[DFT (LDA)] polar orthorhombic (Pca21) HfO2 with La on 6.25% of the cation sites, Gd on 6.25% of the cation sites and compensating vacancies on 3.12% of the O sites, stress-free, one quasi-random Hf28La2Gd2O62 cell, uniform polarization reversal with the polar and spacer layers swapping roles (remark: not checked against measurements; includes an atom's hop to another site): energy barrier to polarisation reversal, ΔEb = 60.0 meV per formula unit, energy of the polarization-reversed state with respect to the starting state, for a fixed dopant arrangement = 44.8 meV per formula unit, spontaneous polarisation along c, taken as half the switched charge = 45.1 μC/cm2
[r²SCAN ΔSCF on r²SCAN+rVV10 geometries] amorphous Si3N4 bearing 4.3 NH2 groups and 4.3 NH groups per square nanometer, Si atom (in F3Si; bonded to 3 F, and to N of the surface) of reacted SiF4 (split into F3Si (on N) and F (on Si)), coverage 0.86 per nm² (remark: not checked against measurements; one small patch, and a learned potential made the glass; the surface is metastable, as it has a lower form; other products may be lower): XPS chemical shift of Si 2p3/2 vs. Si bonded to 4 F in SiF4(g) = -3.95 eV, Si 2p3/2 initial-state shift vs. Si bound to 4 F in SiF4(g) = -2.15 eV, final-state relaxation contribution to the Si 2p3/2 chemical shift from silicon bonded to 4 fluorine atoms in the free SiF4 molecule = -1.80 eV
[DD-PBE0 on HSE06 geometries] zincblende Si0.5Ge0.5, point defect B_i, an ordered alloy, charge 0, spin 1/2, about Cs symmetry, nucleus: Ge with 4 Si at 2.41 to 2.47 Å, 3.47 Å from the atom with the most spin (remark: this charge is never the stable one): site spin magnetisation (Voronoi-cell integration) = 0.026 electrons
[DFT (r2SCAN)] heavily Nb-doped In2O3 (Ia-3) with 3.12% substitution on the In sublattice (9.5×10²⁰ cm⁻³), periodic array of neutral dopants, site beside 6 O, at the undoped r2SCAN lattice, site symmetry 2, no spin-orbit coupling (remark: not checked against measurements; another form is close in energy, and other methods may prefer it): mean energy of the lowest Nb d level in the conduction band (above the valence band edge) = 3.60 eV, bottom of the lowest Nb d level in the conduction band (above the valence band edge) = 3.49 eV, top of the lowest Nb d level in the conduction band (above the valence band edge) = 3.83 eV, filling of the lowest Nb d level in the conduction band = 0.0 %, share on Nb of the lowest Nb d level in the conduction band = 57 %
[r²SCAN with semicore states] amorphous phase of In-Ga-Zn-O with 2:1:1 cation stoichiometry, Ga atom (bonded to 5 O at 1.85 to 1.99 Å), defect-free, quenched sample 6 (remark: such values missed their lab check; a learned potential made the glass): C_Q(⁷¹Ga) = 8.7 MHz
[ωB97X-D3(BJ)] gaseous CrCl3, name: chromium trichloride: charge on the Cr atom from Hirshfeld population analysis (HPA) = 0.56 e, Hirshfeld partial charge on each chlorine atom = -0.19 e, unpaired spin population on chromium from Hirshfeld analysis = 2.94, unpaired spin population on each chlorine from Hirshfeld analysis = 0.02
[r²SCAN+rVV10] lanthanum-doped wurtzite Al0.75Sc0.25N (12.5% of cation sites), stress-free, one quasi-random Al30Sc12La6N48 cell, uniform polarization reversal through the layered hexagonal structure: average volume per cation in the transition-state structure = 23.96 Å^3, c/a ratio at the transition state = 1.260, calculated energy band gap (at the transition state) = 1.97 eV
[LAK on r²SCAN geometries] amorphous phase of In-Ga-Zn-O with 1:1:2 cation stoichiometry, O atom (bonded to 2 In and 2 Zn; 3.44 Å from the defect) at interstitial H (charge +1; as a hydroxyl; nearest metals Zn at 2.4 Å, Zn at 2.6 Å, Zn at 2.9 Å, In at 2.9 Å and In at 3.4 Å) (remark: such values missed their lab check; a learned potential made the glass): ¹⁷O quadrupolar coupling constant C_Q = 1.85 MHz
[HSE06 ΔSCF on r²SCAN geometries] cubic gallium arsenide, point defect Cu_i, charge +1, atom: Ga with 4 As at 2.44 to 2.50 Å and 1 Cu at 2.87 Å, 2.9 Å from the defect (remark: such values missed their lab check, which had only other elements; one k-point can split like atoms by about 0.3 eV): Ga 2p binding energy shift with respect to the pristine bulk = 0.30 eV
[HSE06 (relaxed in HSE06)] N on O's site in amorphous In-Ga oxide (In:Ga = 1:1), at an O site originally bonded to In at 2.05 Å, In at 2.06 Å, In at 2.09 Å (remark: a learned potential made the glass; not checked against measurements, and a related check on crystals missed; one site in one model): reaction energy ΔE for V_O (charge 0) + ½N2 → filled site (charge -1) with EF at the conduction band minimum (negative if favourable) = 1.15 eV, reaction energy ΔE for V_O (charge +2) + ½N2 → filled site (charge -1) with EF at the conduction band minimum (negative if favourable) = -0.12 eV
[hybrid DFT (HSE06)] an O vacancy near the interface of SiO2 on GaN(1-100), 0.7 Å into the amorphous SiO2 from interface 2, at a site bonded to 1 Ga + 1 Si (remark: one site in one model): total spin magnetic moment (q = 0) = 0.00 μB, shortest distance between neighbouring atoms across the vacancy, Si-Ga, charge state 0 = 2.44 Å
[r²SCAN+rVV10] lone Cu atom on a substrate-free pristine 1H-WS2 single layer, where it lands (remark: this method missed its lab check): d⊥ from the sheet mid-plane = 2.83 Å
[DFT (PBEsol)] P42/nmc tetragonal ZrO2, Al on 6.25% of cation sites, compensating O vacancies on 1.56% of O sites, clamped to the polar phase's (001) plane at -2% biaxial strain, in its own lowest orientation, one quasi-random Zr30Al2O63 cell (remark: not checked against measurements): mean optical dielectric constant = 5.45
[HSE06 + Boltzmann transport with a constant mean free path] silver subfluoride (Ag2F) in P-3m1, r2SCAN structure (remark: not checked against measurements): orbital MR (B ⊥ I, Bλ = 100 T nm, three-axis average) = 0.13 %, orbital MR (B ⊥ I, Bλ = 1000 T nm, three-axis average) = 11 %, orbital Δρ∥/ρ0 averaged over three axes at Bℓ = 100 T·nm = 0.028 %, orbital Δρ∥/ρ0 averaged over three axes at Bℓ = 1000 T·nm = 2.3 %
[HSE06 on r²SCAN geometries] amorphous phase of InGaZnO4 (270 K/ps quench), O vacancy holding one H (charge 0; as H on metal; the missing O was bonded to 1 In, 1 Ga and 2 Zn; nearest metals Zn at 1.7 Å, In at 2.1 Å, Ga at 2.3 Å, Zn at 2.4 Å and In at 3.4 Å) (remark: not checked against measurements; a learned potential made the glass; it may ionize in a larger cell; this form is never the stable one in HSE06): standard deviation of the full EPR spectrum due to In, Ga and H hyperfine splittings = 215.5 mT, rms EPR linewidth ΔB_rms (whole pattern, In, Ga and H hyperfine structure, top-contributing nucleus left out) = 59.3 mT, spin delocalization (participation ratio, fraction of the ~170-atom cell) = 0.049
[B3LYP-D4/C-PCM with no outer waters] aqueous [Pd(OH)4(H2O)2], octahedral, singlet: O–H distance for the bond involving the most positive hydrogen atom = 0.974 Å, zero-point vibrational energy (ZPVE) = 273.0 kJ mol⁻¹, co-ordination number of the palladium centre = 6